DFT results

When AlBN₂ [#164] is calculated with PBE+D3(BJ), the a-axis length is 2.868 angstrom, the mass per unit volume is 2.232 g/cc and the mean nearest-neighbour distance is 1.656 angstrom. When In₂GaP₃ [#8] (-1.5% biaxial strain in (001), no Poisson relaxation) is calculated with PET-OMAD-S (machine-learned potential), the E(ε) − E(0) is 5.685 meV atom⁻¹ and the mean in-plane stress (negative in compression) is -2.653 GPa. We ran DFT-r2SCAN on In2GeSiO7 [Cm] (+1% biaxial strain in the (010) plane) (remark: doubtful) and found that its m_h* (harmonic average over directions) is 2.184 mₑ. We ran PET-OMAD-S (machine-learned potential) on Se₂MoO₉ [#65] and found that its softest optical mode frequency at q = 0 (negative if unstable) is -209.8 cm-1. We ran DFT-r2SCAN on InGaPAs [#160] (+1.5% [0001] uniaxial strain) (remark: without LO-TO splitting) and found that its highest Γ-point phonon frequency is 316 cm-1. We ran GFN1-xTB (tight binding) on CuAu-ordered InGaP₂ [#115] ((001) plane strained biaxially by +1%) and found that its E(ε) − E(0) is 1.383 meV atom⁻¹ and its mean in-plane stress (negative in compression) is 0.917 GPa. When ScPt₃B [#221] (same cell size and shape as ScRh₃B) is calculated with DFT-r2SCAN, the calculated band gap is 0.00 eV. When tetragonal hafnia (uniaxially strained by +3% along [001], zero transverse strain) is calculated with DFT-PBEsol, the uniaxial stress (tension positive) is 8.560 GPa. When BaAl₂HfO₆ [#155] is calculated with MACE-MPA-0+D3(BJ) (machine-learned potential), the softest optical mode frequency at q = 0 (negative if unstable) is -237.4 cm-1. We ran PET-MAD-S 1.6 (machine-learned potential) on PbHgS₂ [#166] (remark: doubtful: the cell is unstable against strain in DFT) and found that its c11 is 77.91 GPa, its c12 is 67.49 GPa, its c13 is 49.00 GPa, its c33 is 89.96 GPa and its c44 is -3.17 GPa. When ZnTiH₆ [#74] is calculated with DFT-PBEsol, the magnetic moment per atom is 0.05 μB per atom. We ran PET-OMat-S (machine-learned potential) on HfTi2V2N5 [R-3m] (+1.6% uniaxial strain along [0001]) and found that its mean atomic volume is 9.8 Å³ per atom.